DFT results

[r2SCAN meta-GGA] BaGa2O3S [Imm2], (110) surface, ending in O over O and BaGa2, from the bulk band edges: electron affinity = 3.10 eV
[r2SCAN with HSE06 band edges] Fr₂ZrW₃O₁₂ [C2], Oᵢ defect: transition level above valence band (0/-2) = 2.52 eV, transition level below conduction band (0/-2) = 1.86 eV
[HSE06 hybrid DFT] C4H10N4Na2O7 [P-1]: calculated layer band gap = 4.24 eV
[r2SCAN meta-GGA] V2Al5Ge5 [Cmcm], (010) surface, ending in Al over Ge and 2 Al: tensile surface stress averaged over directions = 1.5 N/m
[r2SCAN meta-GGA] CaLa₂O₄(100) [Pnma], a half layer of Ca termination above O, from the bulk band edges: ionization energy = 4.16 eV
[r2SCAN meta-GGA] ordered Ga₀.₂₅Al₀.₇₅As(100) [P4̄3m], Al (out of GaAl) termination above 2 As, from the bulk band edges: ionization energy = 5.44 eV
[HSE06 hybrid DFT] Cu₃NbSe₂S₂ [Cmm2], Nb(Cu) defect, site 2a at 0 0 0: transition level above valence band (+1/0) = 1.02 eV, transition level below conduction band (+1/0) = 1.29 eV, transition level above valence band (0/-1) = 1.92 eV, transition level below conduction band (0/-1) = 0.40 eV
[r2SCAN meta-GGA] danburite (CaSi₂B₂O₈), neutral V(Si) defect, Si-rich: formation energy = 13.47 eV